Simulation summary

When dissociation of adsorbed SiBr₃N(CH₃)₂ into SiBr₂N(CH₃)₂* and Br* on Si-terminated NbSi₂(101̄2) is calculated with rev-vdW-DF2, the Si-Br distance in the transition state (breaking bond) is 2.33 Å, the magnitude of the transition state's imaginary frequency (rigid slab) is 57 cm-1, the net Bader charge on the adsorbate in the transition state is -0.14 e and the zero-point correction to the forward barrier is -0.04 eV.